DFT results

compound & case & theory & remark & E$_B$(Hf 4f7/2) (adsorbate-free surface E$_{vac}$ = 0, calibrated to one experimental line) [eV] \\
\hline
hydroxylated m-HfO$_2$(001) at a bridging OH coverage of 7.6 nm⁻² & surface Hf atom (bonded to 5 O, and to F of the adsorbate; 1.2 Å below the adsorbate-free surface's top heavy atom) beside reacted XeF2 (split into Xe (with no bond to the surface) and 2 × F (on Hf)), surface coverage 0.95 nm⁻² & r2SCAN ΔSCF on r2SCAN+rVV10 geometries & its lab check passed, but had no case like this; its calibration, in a metal, may not carry over; other products may be lower; less sure for a transition metal in a compound & 21.86 \\